Simulation summary

1. V3Co4Ge2Si2 (space group Immm): MACE-MPA-0 (machine-learned potential) volume per atom 12.6 Å³ per atom
2. WInO$_4$ (space group Cmmm), [010] axis strained uniaxially by -2%: MACE-MPA-0 (machine-learned potential) volume per atom 12.6 Å³ per atom
3. Ba$_3$SiSe (space group Imma): GGA-PBEsol E$_f$ -0.88 eV per atom
4. HfZr$_3$O$_8$ (space group P422): r²SCAN volume per atom 11.1 Å³ per atom
5. Pb$_3$S$_2$Te (space group P-3m1): optB86b-vdW volume per atom 28.8 Å³ per atom
6. AgCu$_4$CoSn$_2$ (space group Pmm2), +1% equibiaxial strain in (010): optPBE-vdW (remark: doubtful) DOS near E$_F$ (about ±0.2 eV) 0.589 states/eV per atom, degree of spin polarisation around E$_F$ -36.16 %, largest on-site spin moment 0.844 Bohr magnetons, strain energy E$_s$ 1.362 meV per atom
7. ScInSe2O8 (space group P-3m1): HSE06+BSE median photon energy of the optical transitions 6.335 eV
8. Cr2FeGaN (space group P4/mmm), +2.4% biaxial strain in the (001) plane: MACE-MPA-0 (machine-learned potential) volume per atom 11.3 Å³ per atom